DFT results

Crystal	System	Functional	Remark	Adsorption energy (negative if bound) [eV]
F2 adsorbed on bare bixbyite In2O3(111)	coverage 0.56 per nm², intact	RPBE-D3//r²SCAN+rVV10	not checked against measurements; at best metastable, as a reacted form is lower in r2SCAN+rVV10	-0.24